Relaxed structures from a DFT study of SiHCl2 adsorbed on Ni/Si-terminated NiSi(111) precovered with 1.9 (EtCp) per nm²

They can include metastable forms and reference structures, such as a clean host or a free molecule. Learned potentials proposed many of the starting structures, and made any amorphous part.

A slab (C21Cl2H28Ni56Si65), relaxed in rev-vdW-DF2 with the first 68 atoms held:
172
Lattice="12.7812 0 0 -2.3901 12.0786 0 0 0 27.5" pbc="T T F"
Si 12.391 1.375 6
Si 5.402 4.395 6
Si 11.195 7.415 6
Si 4.207 10.434 6
Ni 7.761 0.351 6.214
Ni 0.773 3.371 6.214
Ni 6.566 6.391 6.214
Ni -0.422 9.41 6.214
Si 2.795 2.331 6.349
Si 8.588 5.351 6.349
Si 1.6 8.37 6.349
Si 7.393 11.39 6.349
Si 8.068 2.721 6.425
Si 1.08 5.741 6.425
Si 6.873 8.76 6.425
Si -0.115 11.78 6.425
Ni 10.09 1.681 6.56
Ni 3.102 4.701 6.56
Ni 8.895 7.721 6.56
Ni 1.907 10.74 6.56
Si 5.46 0.657 6.774
Si 11.253 3.677 6.774
Si 4.265 6.697 6.774
Si 10.058 9.716 6.774
Ni 4.741 2.824 7.511
Ni 10.534 5.844 7.511
Ni 3.546 8.863 7.511
Ni 9.339 11.883 7.511
Ni 1.213 1.257 7.78
Ni 7.007 4.277 7.78
Ni 0.018 7.296 7.78
Ni 5.811 10.316 7.78
Si 7.483 0.404 8.517
Si 0.494 3.424 8.517
Si 6.288 6.443 8.517
Si -0.701 9.463 8.517
Ni 8.646 2.4 8.731
Ni 1.658 5.42 8.731
Ni 7.451 8.439 8.731
Ni 0.463 11.459 8.731
Si 10.668 1.36 8.866
Si 3.16 1.75 8.942
Si 3.68 4.379 8.866
Si 8.953 4.77 8.942
Si 9.473 7.399 8.866
Si 1.965 7.789 8.942
Si 2.485 10.419 8.866
Si 7.758 10.809 8.942
Ni 5.182 0.71 9.077
Ni 10.975 3.73 9.077
Ni 3.987 6.749 9.077
Ni 9.78 9.769 9.077
Si 6.345 2.706 9.291
Si -0.643 5.725 9.291
Si 5.15 8.745 9.291
Si -1.838 11.765 9.291
Ni -0.167 1.853 10.028
Ni 5.627 4.873 10.028
Ni -1.362 7.892 10.028
Ni 4.432 10.912 10.028
Ni 9.087 0.286 10.296
Ni 2.099 3.305 10.296
Ni 7.892 6.325 10.296
Ni 0.903 9.345 10.296
Si 8.368 2.453 11.033
Si 1.38 5.472 11.033
Si 7.173 8.492 11.033
Si 0.185 11.512 11.033
Ni 9.54 4.466 11.248
Ni 3.738 1.458 11.266
Ni 2.528 7.485 11.262
Ni 8.347 10.506 11.265
Si 5.745 0.381 11.407
Si 11.03 0.793 11.427
Si 11.539 3.396 11.412
Si 4.05 3.793 11.449
Si 4.536 6.411 11.413
Si 10.375 9.433 11.406
Si 2.86 9.832 11.432
Si 9.85 6.805 11.47
Ni 6.081 2.731 11.576
Ni -0.907 5.748 11.584
Ni 4.888 8.756 11.565
Ni -2.12 11.784 11.569
Si 7.275 4.733 11.729
Si 6.061 10.775 11.729
Si 1.463 1.7 11.779
Si 0.24 7.78 11.84
Ni 7.631 0.895 12.607
Ni 0.664 3.886 12.605
Ni 6.447 6.919 12.592
Ni -0.471 9.949 12.618
Ni 9.924 2.343 12.808
Ni 2.94 5.34 12.813
Ni 8.737 8.374 12.806
Ni 1.781 11.412 12.801
Ni 11.475 0.39 13.627
Si 9.213 4.414 13.647
Si 2.241 7.405 13.631
Ni 3.46 9.414 13.63
Si 7.954 10.425 13.64
Si 3.411 1.366 13.669
Ni 4.588 3.387 13.659
Ni 10.398 6.46 13.696
Ni 6.876 4.704 13.865
Si 10.645 8.866 13.941
Ni 5.672 10.745 13.877
Ni 1.08 1.562 13.952
Si 6.74 2.504 14.033
Si 11.843 2.675 13.992
Si -0.203 5.538 14.011
Si 4.838 5.693 14.045
Si 5.61 8.538 14.016
Si -1.747 11.4 13.959
Ni -0.103 7.795 14.114
Si 3.649 11.738 14.052
Si 9.276 0.673 14.24
Si 2.346 3.635 14.224
Si 8.133 6.671 14.216
Si 1.292 9.753 14.212
C 0.14 4.653 15.723
C 5.95 7.697 15.733
C 7.089 1.663 15.756
C 12.004 3.4 15.789
C 5.022 6.456 15.838
H -0.263 7.664 15.794
C 6.189 0.401 15.853
C 1.578 4.099 15.945
C 7.386 7.137 15.95
C 8.534 1.126 15.977
H 11.024 3.602 16.249
Si 0.525 8.977 16.223
H 5.197 0.6 16.286
H 4.042 6.687 16.282
H 9.181 1.853 16.496
C 0.067 2.374 16.492
H 8.8 4.503 16.471
H 2.225 4.801 16.495
H -0.11 5.364 16.533
H 8.047 7.853 16.465
H 5.71 8.424 16.53
H 3.315 1.925 16.578
H 6.836 2.385 16.554
C 1.361 2.767 16.621
C 5.858 5.467 16.598
H 7.843 10.953 16.607
C 4.645 11.503 16.617
C 7.16 5.838 16.684
C 5.937 11.902 16.714
H 12.461 1.412 16.833
H 5.457 4.527 16.988
H 4.254 10.558 17.002
C 2.472 2.022 17.29
C 8.283 5.05 17.289
H 9.84 6.582 17.336
Cl -0.9 9.973 17.38
C 7.067 11.173 17.37
H 2.141 0.999 17.532
Cl 1.92 8.172 17.555
H 6.708 10.2 17.745
H 7.865 4.277 17.956
C 9.327 5.895 18.026
H 10.503 0.851 18.158
H 3.347 3.744 18.327
H 10.093 5.25 18.483
C 7.719 11.965 18.512
C 2.982 2.731 18.554
H 8.867 6.495 18.826
H 8.558 11.401 18.945
H 3.812 2.166 19.003
H 9.383 0.093 19.311
H 2.183 2.822 19.304

A slab (C21Cl2H28Ni56Si65), relaxed in rev-vdW-DF2 with the first 68 atoms held:
172
Lattice="12.7812 0 0 -2.3901 12.0786 0 0 0 27.5" pbc="T T F"
Si 12.391 1.375 6
Si 5.402 4.395 6
Si 11.195 7.415 6
Si 4.207 10.434 6
Ni 7.761 0.351 6.214
Ni 0.773 3.371 6.214
Ni 6.566 6.391 6.214
Ni -0.422 9.41 6.214
Si 2.795 2.331 6.349
Si 8.588 5.351 6.349
Si 1.6 8.37 6.349
Si 7.393 11.39 6.349
Si 8.068 2.721 6.425
Si 1.08 5.741 6.425
Si 6.873 8.76 6.425
Si -0.115 11.78 6.425
Ni 10.09 1.681 6.56
Ni 3.102 4.701 6.56
Ni 8.895 7.721 6.56
Ni 1.907 10.74 6.56
Si 5.46 0.657 6.774
Si 11.253 3.677 6.774
Si 4.265 6.697 6.774
Si 10.058 9.716 6.774
Ni 4.741 2.824 7.511
Ni 10.534 5.844 7.511
Ni 3.546 8.863 7.511
Ni 9.339 11.883 7.511
Ni 1.213 1.257 7.78
Ni 7.007 4.277 7.78
Ni 0.018 7.296 7.78
Ni 5.811 10.316 7.78
Si 7.483 0.404 8.517
Si 0.494 3.424 8.517
Si 6.288 6.443 8.517
Si -0.701 9.463 8.517
Ni 8.646 2.4 8.731
Ni 1.658 5.42 8.731
Ni 7.451 8.439 8.731
Ni 0.463 11.459 8.731
Si 10.668 1.36 8.866
Si 3.16 1.75 8.942
Si 3.68 4.379 8.866
Si 8.953 4.77 8.942
Si 9.473 7.399 8.866
Si 1.965 7.789 8.942
Si 2.485 10.419 8.866
Si 7.758 10.809 8.942
Ni 5.182 0.71 9.077
Ni 10.975 3.73 9.077
Ni 3.987 6.749 9.077
Ni 9.78 9.769 9.077
Si 6.345 2.706 9.291
Si -0.643 5.725 9.291
Si 5.15 8.745 9.291
Si -1.838 11.765 9.291
Ni -0.167 1.853 10.028
Ni 5.627 4.873 10.028
Ni -1.362 7.892 10.028
Ni 4.432 10.912 10.028
Ni 9.087 0.286 10.296
Ni 2.099 3.305 10.296
Ni 7.892 6.325 10.296
Ni 0.903 9.345 10.296
Si 8.368 2.453 11.033
Si 1.38 5.472 11.033
Si 7.173 8.492 11.033
Si 0.185 11.512 11.033
Ni 8.341 10.504 11.245
Ni 3.735 1.448 11.273
Ni 9.539 4.467 11.273
Ni 2.539 7.491 11.269
Si 5.732 0.366 11.416
Si 11.557 3.377 11.423
Si 4.053 3.787 11.445
Si 4.53 6.401 11.424
Si 9.836 6.834 11.417
Si 10.346 9.448 11.406
Si 2.857 9.827 11.444
Si 11.045 0.762 11.502
Ni 6.082 2.716 11.57
Ni -0.93 5.739 11.558
Ni 4.885 8.759 11.571
Ni -2.095 11.799 11.606
Si 1.446 1.732 11.746
Si 7.252 4.732 11.73
Si 6.074 10.771 11.731
Si 0.265 7.735 11.802
Ni 7.636 0.879 12.596
Ni 0.703 3.909 12.58
Ni 6.43 6.922 12.598
Ni -0.53 9.919 12.611
Ni 9.939 2.343 12.819
Ni 2.957 5.316 12.829
Ni 8.723 8.379 12.798
Ni 1.743 11.372 12.808
Ni 4.605 3.351 13.643
Si 9.142 4.378 13.648
Ni 10.278 6.422 13.609
Ni 3.4 9.406 13.649
Si 8.015 10.453 13.644
Ni 11.595 0.415 13.736
Si 3.377 1.327 13.668
Si 2.219 7.376 13.668
Ni 1.048 1.699 13.903
Ni 6.853 4.69 13.877
Si -0.549 5.346 13.931
Ni 5.681 10.741 13.871
Si 6.753 2.483 14.025
Si 11.868 2.81 14.013
Ni -0.117 7.597 13.994
Si 5.56 8.537 14.022
Si 10.643 8.718 13.967
Si 3.636 11.716 14.043
Si 4.824 5.674 14.057
Si -1.364 11.571 14.068
Si 9.326 0.642 14.219
Si 2.373 3.577 14.24
Si 8.081 6.698 14.223
Si 1.169 9.664 14.215
C 7.125 1.638 15.738
C 5.913 7.696 15.744
C 6.206 0.389 15.839
C 10.829 9.393 15.774
C -1.027 10.644 15.752
C 5.015 6.435 15.851
C 0.412 10.078 15.948
C 8.566 1.091 15.951
C 7.359 7.163 15.962
H 5.226 0.61 16.289
H 4.031 6.642 16.298
H 9.864 9.57 16.276
C -1.098 8.317 16.388
H 9.22 1.807 16.475
H 6.88 2.361 16.538
H 2.176 7.9 16.52
H 8.009 7.893 16.471
H 5.661 8.421 16.54
C 0.201 8.704 16.535
H 7.655 10.589 16.467
H 1.06 10.744 16.54
Si 2.135 3.757 16.575
H 9.061 4.909 16.585
C 5.868 5.461 16.611
H -1.272 11.336 16.578
C 4.664 11.478 16.584
C 7.159 5.863 16.704
H 11.294 7.346 16.704
C 5.963 11.86 16.673
H 5.485 4.515 17.002
H 4.271 10.532 16.97
H 2.856 4.881 17.245
C 1.3 7.937 17.198
Cl 0.177 3.938 17.305
C 7.09 11.085 17.285
H 10.985 0.585 17.45
C 8.293 5.135 17.354
H 0.976 6.897 17.364
Cl 2.931 2.032 17.46
H 7.935 4.166 17.738
H 6.675 10.274 17.907
H 9.352 6.894 18.121
C 8.076 11.935 18.093
H 2.104 9.601 18.379
C 8.959 5.932 18.484
C 1.741 8.572 18.525
H 8.844 11.299 18.556
H 9.955 0.411 18.894
H 9.801 5.369 18.911
H 2.556 7.988 18.976
H 0.907 8.607 19.241
H 8.242 6.146 19.291

A slab (C21Cl2H28Ni56Si65), relaxed in rev-vdW-DF2 with the first 68 atoms held:
172
Lattice="12.7812 0 0 -2.3901 12.0786 0 0 0 27.5" pbc="T T F"
Si 12.391 1.375 6
Si 5.402 4.395 6
Si 11.195 7.415 6
Si 4.207 10.434 6
Ni 7.761 0.351 6.214
Ni 0.773 3.371 6.214
Ni 6.566 6.391 6.214
Ni -0.422 9.41 6.214
Si 2.795 2.331 6.349
Si 8.588 5.351 6.349
Si 1.6 8.37 6.349
Si 7.393 11.39 6.349
Si 8.068 2.721 6.425
Si 1.08 5.741 6.425
Si 6.873 8.76 6.425
Si -0.115 11.78 6.425
Ni 10.09 1.681 6.56
Ni 3.102 4.701 6.56
Ni 8.895 7.721 6.56
Ni 1.907 10.74 6.56
Si 5.46 0.657 6.774
Si 11.253 3.677 6.774
Si 4.265 6.697 6.774
Si 10.058 9.716 6.774
Ni 4.741 2.824 7.511
Ni 10.534 5.844 7.511
Ni 3.546 8.863 7.511
Ni 9.339 11.883 7.511
Ni 1.213 1.257 7.78
Ni 7.007 4.277 7.78
Ni 0.018 7.296 7.78
Ni 5.811 10.316 7.78
Si 7.483 0.404 8.517
Si 0.494 3.424 8.517
Si 6.288 6.443 8.517
Si -0.701 9.463 8.517
Ni 8.646 2.4 8.731
Ni 1.658 5.42 8.731
Ni 7.451 8.439 8.731
Ni 0.463 11.459 8.731
Si 10.668 1.36 8.866
Si 3.16 1.75 8.942
Si 3.68 4.379 8.866
Si 8.953 4.77 8.942
Si 9.473 7.399 8.866
Si 1.965 7.789 8.942
Si 2.485 10.419 8.866
Si 7.758 10.809 8.942
Ni 5.182 0.71 9.077
Ni 10.975 3.73 9.077
Ni 3.987 6.749 9.077
Ni 9.78 9.769 9.077
Si 6.345 2.706 9.291
Si -0.643 5.725 9.291
Si 5.15 8.745 9.291
Si -1.838 11.765 9.291
Ni -0.167 1.853 10.028
Ni 5.627 4.873 10.028
Ni -1.362 7.892 10.028
Ni 4.432 10.912 10.028
Ni 9.087 0.286 10.296
Ni 2.099 3.305 10.296
Ni 7.892 6.325 10.296
Ni 0.903 9.345 10.296
Si 8.368 2.453 11.033
Si 1.38 5.472 11.033
Si 7.173 8.492 11.033
Si 0.185 11.512 11.033
Ni 8.34 10.502 11.245
Ni 3.735 1.445 11.27
Ni 9.535 4.466 11.268
Ni 2.546 7.492 11.268
Si 5.723 0.357 11.425
Si 11.556 3.383 11.42
Si 4.053 3.785 11.442
Si 4.532 6.399 11.426
Si 9.835 6.832 11.434
Si 10.341 9.439 11.419
Si 11.043 0.764 11.492
Si 2.855 9.825 11.451
Ni 6.081 2.711 11.568
Ni -0.925 5.747 11.575
Ni 4.884 8.759 11.573
Ni -2.099 11.796 11.602
Si 1.448 1.731 11.74
Si 7.249 4.734 11.734
Si 6.074 10.77 11.733
Si 0.275 7.737 11.761
Ni 7.633 0.875 12.592
Ni 0.7 3.91 12.58
Ni 6.43 6.923 12.601
Ni -0.532 9.91 12.6
Ni 9.934 2.347 12.812
Ni 2.955 5.312 12.825
Ni 8.734 8.387 12.814
Ni 1.73 11.347 12.826
Ni 4.606 3.347 13.637
Si 9.143 4.383 13.645
Ni 10.277 6.427 13.637
Si 8.014 10.457 13.644
Ni 11.587 0.424 13.719
Si 3.373 1.319 13.663
Si 2.209 7.363 13.679
Ni 3.381 9.396 13.656
Ni 1.045 1.706 13.89
Ni 6.854 4.691 13.884
Ni -0.13 7.563 13.913
Ni 5.677 10.738 13.872
Si 6.755 2.481 14.022
Si 11.862 2.809 14.006
Si -0.566 5.326 13.967
Si 5.546 8.534 14.025
Si 10.659 8.704 14.026
Si -1.365 11.582 14.018
Si 3.63 11.706 14.038
Si 4.821 5.67 14.051
Si 9.324 0.644 14.211
Si 2.373 3.572 14.233
Si 8.078 6.707 14.23
Si 1.128 9.616 14.245
C 7.124 1.631 15.732
C 5.898 7.69 15.746
C -1.053 10.717 15.72
C 6.21 0.38 15.831
C 5 6.428 15.845
C 10.795 9.48 15.815
C 8.567 1.089 15.944
C 7.344 7.159 15.967
C 0.371 10.139 15.963
H 9.798 9.724 16.215
H 5.232 0.595 16.286
H 4.014 6.632 16.29
H 7.622 10.532 16.443
H 9.219 1.804 16.47
H 6.875 2.351 16.534
H 7.991 7.885 16.486
H 5.642 8.412 16.544
H 1.04 10.86 16.463
H -1.291 11.446 16.519
Si 2.126 3.733 16.569
H 9.078 4.958 16.609
C 5.853 5.448 16.599
C -1.19 8.513 16.643
C 4.672 11.466 16.568
C 7.143 5.852 16.697
C 5.97 11.853 16.658
H 1.954 7.841 16.788
C 0.106 8.889 16.763
H 5.47 4.5 16.984
H 4.28 10.52 16.952
H 11.165 7.599 17.059
H 2.582 5.001 17.212
H 11.042 0.539 17.304
Cl 0.195 3.43 17.319
C 7.102 11.076 17.261
C 8.275 5.129 17.356
Cl 3.305 2.247 17.461
C 1.2 8.207 17.517
H 7.934 4.135 17.689
H 0.246 6.274 17.839
H 6.692 10.299 17.928
C 8.14 11.93 17.996
H 1.735 8.973 18.111
H 9.229 6.895 18.237
C 0.739 7.067 18.418
C 8.872 5.9 18.543
H 8.909 11.291 18.454
H 10.066 0.451 18.793
H 1.589 6.613 18.947
H 9.726 5.355 18.969
H 0.023 7.429 19.172
H 8.122 6.043 19.334

A slab (C21Cl2H28Ni56Si65), relaxed in rev-vdW-DF2 with the first 68 atoms held:
172
Lattice="12.7812 0 0 -2.3901 12.0786 0 0 0 27.5" pbc="T T F"
Si 12.391 1.375 6
Si 5.402 4.395 6
Si 11.195 7.415 6
Si 4.207 10.434 6
Ni 7.761 0.351 6.214
Ni 0.773 3.371 6.214
Ni 6.566 6.391 6.214
Ni -0.422 9.41 6.214
Si 2.795 2.331 6.349
Si 8.588 5.351 6.349
Si 1.6 8.37 6.349
Si 7.393 11.39 6.349
Si 8.068 2.721 6.425
Si 1.08 5.741 6.425
Si 6.873 8.76 6.425
Si -0.115 11.78 6.425
Ni 10.09 1.681 6.56
Ni 3.102 4.701 6.56
Ni 8.895 7.721 6.56
Ni 1.907 10.74 6.56
Si 5.46 0.657 6.774
Si 11.253 3.677 6.774
Si 4.265 6.697 6.774
Si 10.058 9.716 6.774
Ni 4.741 2.824 7.511
Ni 10.534 5.844 7.511
Ni 3.546 8.863 7.511
Ni 9.339 11.883 7.511
Ni 1.213 1.257 7.78
Ni 7.007 4.277 7.78
Ni 0.018 7.296 7.78
Ni 5.811 10.316 7.78
Si 7.483 0.404 8.517
Si 0.494 3.424 8.517
Si 6.288 6.443 8.517
Si -0.701 9.463 8.517
Ni 8.646 2.4 8.731
Ni 1.658 5.42 8.731
Ni 7.451 8.439 8.731
Ni 0.463 11.459 8.731
Si 10.668 1.36 8.866
Si 3.16 1.75 8.942
Si 3.68 4.379 8.866
Si 8.953 4.77 8.942
Si 9.473 7.399 8.866
Si 1.965 7.789 8.942
Si 2.485 10.419 8.866
Si 7.758 10.809 8.942
Ni 5.182 0.71 9.077
Ni 10.975 3.73 9.077
Ni 3.987 6.749 9.077
Ni 9.78 9.769 9.077
Si 6.345 2.706 9.291
Si -0.643 5.725 9.291
Si 5.15 8.745 9.291
Si -1.838 11.765 9.291
Ni -0.167 1.853 10.028
Ni 5.627 4.873 10.028
Ni -1.362 7.892 10.028
Ni 4.432 10.912 10.028
Ni 9.087 0.286 10.296
Ni 2.099 3.305 10.296
Ni 7.892 6.325 10.296
Ni 0.903 9.345 10.296
Si 8.368 2.453 11.033
Si 1.38 5.472 11.033
Si 7.173 8.492 11.033
Si 0.185 11.512 11.033
Ni 8.34 10.502 11.245
Ni 3.735 1.445 11.27
Ni 9.536 4.466 11.268
Ni 2.546 7.492 11.268
Si 5.723 0.358 11.425
Si 11.556 3.383 11.42
Si 4.053 3.785 11.442
Si 4.532 6.399 11.426
Si 9.835 6.832 11.433
Si 10.341 9.439 11.419
Si 11.043 0.764 11.493
Si 2.855 9.824 11.451
Ni 6.081 2.711 11.568
Ni -0.925 5.747 11.575
Ni 4.884 8.759 11.573
Ni -2.099 11.796 11.602
Si 1.448 1.731 11.74
Si 7.249 4.733 11.734
Si 6.074 10.77 11.733
Si 0.274 7.737 11.761
Ni 7.633 0.875 12.592
Ni 0.7 3.91 12.579
Ni 6.43 6.923 12.601
Ni -0.531 9.91 12.6
Ni 9.934 2.347 12.812
Ni 2.955 5.312 12.825
Ni 8.734 8.388 12.813
Ni 1.73 11.347 12.825
Ni 4.606 3.347 13.636
Si 9.143 4.383 13.645
Ni 10.277 6.427 13.636
Si 8.014 10.457 13.644
Ni 11.587 0.424 13.72
Si 3.373 1.319 13.662
Si 2.209 7.363 13.68
Ni 3.381 9.396 13.656
Ni 1.045 1.706 13.89
Ni 6.854 4.691 13.884
Ni -0.13 7.563 13.913
Ni 5.678 10.738 13.873
Si 6.755 2.481 14.021
Si 11.862 2.809 14.006
Si -0.566 5.326 13.966
Si 5.546 8.534 14.026
Si 10.659 8.704 14.025
Si -1.365 11.582 14.019
Si 3.63 11.706 14.036
Si 4.821 5.67 14.051
Si 9.324 0.644 14.212
Si 2.373 3.572 14.232
Si 8.079 6.707 14.229
Si 1.128 9.616 14.245
C 7.123 1.632 15.732
C 5.899 7.689 15.747
C -1.053 10.717 15.72
C 6.209 0.38 15.829
C 5.002 6.427 15.845
C 10.795 9.48 15.814
C 8.566 1.089 15.945
C 7.346 7.158 15.967
C 0.371 10.138 15.963
H 9.798 9.723 16.214
H 5.231 0.595 16.284
H 4.016 6.63 16.292
H 7.64 10.557 16.45
H 9.218 1.805 16.471
H 6.873 2.351 16.534
H 7.992 7.884 16.486
H 5.643 8.41 16.544
H 1.04 10.858 16.463
H -1.291 11.444 16.519
Si 2.128 3.729 16.569
H 9.079 4.953 16.599
C 5.856 5.446 16.597
C -1.19 8.511 16.64
C 4.671 11.466 16.567
C 7.146 5.85 16.695
C 5.968 11.854 16.659
H 1.954 7.838 16.784
C 0.106 8.887 16.761
H 4.279 10.52 16.95
H 5.474 4.496 16.98
H 11.165 7.596 17.054
H 2.586 4.995 17.214
Cl 0.197 3.428 17.319
C 8.28 5.126 17.349
C 7.099 11.079 17.267
H 11.018 0.56 17.366
Cl 3.305 2.24 17.458
C 1.199 8.203 17.514
H 7.939 4.132 17.684
H 0.242 6.269 17.829
H 6.686 10.287 17.914
C 8.112 11.933 18.036
H 1.734 8.966 18.11
H 9.241 6.89 18.225
C 0.736 7.061 18.412
C 8.883 5.896 18.533
H 8.88 11.296 18.498
H 10.016 0.435 18.834
H 1.584 6.604 18.94
H 9.739 5.349 18.955
H 0.019 7.422 19.165
H 8.138 6.039 19.329
